amorphous InGaZnO₄, O atom (bonded to 4 In at 2.14 to 2.40 Å), sample 8, generated by quenching, no defect introduced
functional: LAK on r2SCAN geometries
remark: such values missed their lab check; a learned potential made the glass
electric quadrupole coupling constant C_Q of the O-17 nucleus: -1.66 MHz

amorphous In-Ga oxide (In:Ga = 1:2), O atom (bonded to 2 In and 1 Ga; 2.92 Å from the defect) at interstitial H (charge +1; as a hydroxyl; nearest metals Ga at 2.3 Å, In at 2.5 Å, Ga at 2.7 Å, Ga at 2.8 Å and In at 3.1 Å)
functional: r2SCAN meta-GGA
remark: such values missed their lab check; a learned potential made the glass
electric quadrupole coupling constant C_Q of the O-17 nucleus: 5.12 MHz
EFG asymmetry parameter η: 0.23